Computed values

We ran r2SCAN+rVV10 on the (110) Ba3AuN surface (space group No. 221) (remark: perhaps lowered by a distortion) and found that its surface energy is 0.28 J/m2.
When Mn3GeC (space group No. 221) is calculated with DFT (r2SCAN), the net magnetic moment is 0.00 μB/atom.
We ran DFT (PBE) on the (110) surface of B2 TiOs (space group Pm-3m) and found that its surface energy is 2.89 J/m2.
When layered perovskite strontium pyroniobate (space group No. 36) is calculated with DFT (r2SCAN), the net magnetic moment is 0.00 μB/atom.